Computed values

When Al₁₀CoMn₃ (P6₃/mmc) is calculated with DFT (r2SCAN), the bulk modulus is 110 GPa. We ran r2SCAN+rVV10 on SnPb₃AuKRbCs (P2₁/m) and found that its bulk modulus is 17 GPa.